Computed values

At the r²SCAN+rVV10 level, the band of the torsion of OH bonded to Si (one mode per cell) at the reacting site after the step O-H* + SiH3(NiPr2) → O-SiH3* + HNiPr2 on amorphous SiO2 with 4.1 OH per nm² (1.5 nm² cell) (remark: such values missed their lab check in r2SCAN+rVV10; one small patch, and a learned potential made the glass; the product may have lower forms; less sure, as it couples to atoms that were held) shows a harmonic wavenumber of 496 1/cm and a harmonic band position after H → D exchange of 363 1/cm.